Within DFT (r2SCAN), Mn9SiGe2 [P-3m1, No. 164] is found to have an incompressibility of 113 GPa.
the CuGeAsS(11-20) surface [R3m, No. 160] (3.8 Å thick film) was studied in DFT (PBEsol), where its ionization potential (IP) equals 5.29 eV.
Within DFT (PBEsol), a neutral missing Ir atom (v_Ir) (site 2 of 3) in La2Ir4GaSi3 [P-4m2, No. 115] (30-atom supercell) is found to have a N(E) within ~0.4 eV of E_F of 0.575 states/eV per atom.
Pb substituting for In (Pb_In) (site 2 of 2) in KInCl3 [R-3, No. 148] (dopant: Pb, 25%) was studied in SOGGA (remark: doubtful: the moment doesn't fit the electron count, so bands are partly filled on this k-mesh), where its computed largest spacing between adjacent energy levels near the Fermi level equals 0.800 eV and its computed occupied-unoccupied gap equals 0.000 eV.
Within DFT (PBEsol), a thin film exposing the (001) face of HfTi2Sb (≈8-Å-thick layer with the outermost Ti substituted by Zr, indices in the ordered crystal's lattice basis) is found to have a workfunction of 3.97 eV.
Within DFT (r2SCAN), the ordered PbS0.2Te0.8(11-20) surface [R-3m, No. 166] (6.7 Å thick film) is found to have a computed minimum vertical band gap of 0.247 eV.
Within r²SCAN+rVV10, CaTi2O4 [Cmcm] is found to have a N(E) within ~0.4 eV of E_F of 0.420 states/eV per atom.
A neutral missing Ca atom (v_Ca) (site 2 of 2) in Ca3InN3 [Cmcm, No. 63] (28-atom supercell) was studied in DFT (PBEsol) (remark: doubtful: the moment doesn't fit the electron count, so bands are partly filled on this k-mesh), where its computed occupied-unoccupied gap equals 0.000 eV.
Within G0W0+BSE, ordered Si0.5Ge0.5C2N4 [P-43m, No. 215] (remark: doubtful: the step to a band edge, which was taken from another method's bands, may not hold here) is found to have a photon energy of the first optically allowed exciton resonance of 5.114 eV.
K4H3F [I4/mmm, No. 139] was studied in DFT (r2SCAN) (remark: doubtful), where its reciprocal of the direction-averaged inverse hole effective mass equals 1.303 m0.
Ca substituting for Y (Ca_Y) in YRuCu [C2/m, No. 12] (on 1 of 12 sublattice sites) was studied in hybrid DFT (HSE06), where its N(E) within ~0.4 eV of E_F equals 0.433 states/eV per atom.
Within PET-OMat-S (machine-learned potential), a neutral P-on-In antisite (site 2 of 2) in In2Al2PAs3 [P3m1] (32-atom cell, from the pure elements) is found to have a defect formation enthalpy ΔH_f of 1.63 eV.